DFT results

According to LDA, an isolated sheet of PtS2 (P-3m1) (N = 4 layers) has an ionization potential (IP) of 5.35 eV.
According to LDA, an isolated sheet of SnPtS4 (C2/m) (1L) (remark: doubtful: it includes the strain energy of another functional's geometry) has an E_form of -0.50 eV per atom.